DFT results

Formula, Symmetry, System, Theory, Remark, Result
diamond-cubic Ge, Fd-3m, "C on Ge's site next to a vacancy of Ge, net spin 1 μB at charge -1 and 2 μB at charge -2", HISS, "the spin is unsure; such barriers missed their lab check, and real ones can be far lower", Marcus capture barrier (electron capture at charge -1) 0.30 eV; Marcus capture barrier (hole capture at charge -2) 0.43 eV
monoclinic hafnium(IV) oxide, "P21/c, #14", "As_Hf, net magnetization 0 μB (q = +1), 1 μB (q = 0)", HISS, "one charge is never the lowest (negative U); such barriers missed their lab check, and real ones can be far lower", Marcus capture barrier (electron capture at charge +1) 0.05 eV
beta-gallium sesquioxide, -, "N_i, M_tot = 0 μ_B at q = +3, M_tot = 1 μ_B at q = +2, metastable state at q = +3", HSE, "the same atoms are lower as another defect; such barriers missed their lab check, and real ones can be far lower", Marcus capture barrier (electron capture at charge +3) 0.30 eV
α-aluminum(III) oxide, -, "Va_Al, net magnetization 3 μB (q = +2), 2 μB (q = +1)", DD-r²SCAN, "the same atoms are lower as another defect; such barriers missed their lab check, and real ones can be far lower", Marcus capture barrier (hole capture at charge +1) 0.00 eV
diamond cubic elemental silicon, "Fd-3m, #227", "Au_Si–In_Si pair, net magnetization 1 μB (q = +1), 2 μB (q = 0)", r²SCAN, "the spin is unsure; other motions may carry the capture; depends on the cell's size; such barriers missed their lab check, and real ones can be far lower", Marcus capture barrier (hole capture at charge 0) 0.07 eV
4H-carborundum, -, "Mg_Si, at a cubic (k) Si lattice site, total spin moment 3 μB in the +1 charge state and 2 μB in the 0 charge state", DD-r²SCAN, "such barriers missed their lab check, and real ones can be far lower", Marcus capture barrier (hole capture at charge 0) 0.01 eV
monoclinic zirconium(IV) oxide, -, "Va_Zr, net magnetization 0 μB (q = 0), 1 μB (q = -1)", HSE, "a lower electronic state was found; one vibration describes it poorly; the host also self-traps holes; from an extrapolated curve; such barriers missed their lab check, and real ones can be far lower", Marcus capture barrier (hole capture at charge -1) 0.12 eV
ordered Hf0.5Zr0.5O2, "Pc, #7", "Va_Zr, M_tot = 1 μ_B at q = -3, M_tot = 0 μ_B at q = -4, metastable state at q = -4", HISS, "one charge is never the lowest (negative U); the host also self-traps holes; such barriers missed their lab check, and real ones can be far lower", Marcus capture barrier (hole capture at charge -4) 0.07 eV